DFT results

We ran r2SCAN on LaNiAl4Ge2 (R-3m) and found that its mean atomic volume is 19.5 A^3/atom.
When HfReSi (No. 189) is calculated with BLYP (remark: doubtful: it includes the strain energy of another functional's geometry), the E_form is -0.58 eV per atom.
When Bi4O7 (P-1) (-2% biaxial strain in the (001) plane) is calculated with r2SCAN, the longest O–X distance (X = first-shell neighbor) is 2.629 Å.
We ran CHGNet 0.3.0 (machine-learned potential) on B1 zirconium carbide (+1% uniaxial deformation along [111]) (remark: without LO-TO splitting) and found that its highest Γ-point phonon frequency is 253 cm^-1. Experimentally, unstrained ZrC (Fm-3m) has a zone-centre TO phonon of 13 THz, or 434 cm⁻¹ (zone-centre optical mode, TO and LO not distinguished).
We ran HSE06 on barium (No. 229) (+3% (001) biaxial strain, out-of-plane dimension fixed) and found that its density of states N(E) averaged over approximately EF ± 0.2 eV is 1.145 states/eV per atom, its mean magnitude of the group velocity on the Fermi surface is 3.842 10⁵ m/s, its elastic strain energy is 6.971 meV/atom and its mean in-plane stress σ∥ (positive = tensile) is 0.492 GPa.
We ran r2SCAN on YMg₅ (No. 191) and found that its mean atomic volume is 25.0 A^3/atom.
We ran r2SCAN on TaNbB₄ (No. 51) (2/2 superlattice) and found that its E_form is -0.72 eV per atom.
We ran LDA on Bi₂VO₅ (No. 36) and found that its magnetic moment per atom is 0.05 μ_B/atom.
We ran r2SCAN on Sc₃Pt₂Al (No. 71) (-2% equibiaxial strain in (001)) and found that its longest Al–X distance (X = first-shell neighbor) is 3.152 Å and its out-of-plane strain normal to (001) is 1.883 %.
We ran r2SCAN on Cu3Si (P63/mmc) and found that its density of states N(E) averaged over approximately EF ± 0.2 eV is 0.256 states/eV per atom.
When MgSiPAs (No. 24) is calculated with PBEsol (remark: doubtful), the average high-frequency dielectric constant is 9.560, the κl,avg (300 K) is 11.01 W/m-K, the orientation-averaged phonon thermal conductivity at 300 K for isotopically pure material is 11.13 W/m-K and the n∞ (orientational average) is 3.092.
When Heusler Co₂MnGa (-0.8% uniaxial deformation along [110]) is calculated with HSE06 (remark: doubtful), the elastic strain energy is 0.442 meV/atom and the uniaxial tensile stress (negative in compression) is -1.357 GPa.